Calculated properties

## hydroxylated wurtzite ZnO(10-10) with 3.0 on-top OH, 3.0 μ-OH and 3.0 H2O per square nanometre, surface Zn atom (bonded to 3 O, and to 3 F of the adsorbate; 1.5 Å below the adsorbate-free surface's top heavy atom) beside reacted MoF6 (turned into F6MoO (with O from the slab, on Zn)), at a coverage of 0.75/nm²
r2SCAN+rVV10 results
remark: other products may be lower
shortest bond length Zn-O: 1.98 Å
longest bond length Zn-O: 2.03 Å
shortest bond length Zn-F (to the adsorbate): 2.13 Å
longest bond length Zn-F (to the adsorbate): 2.18 Å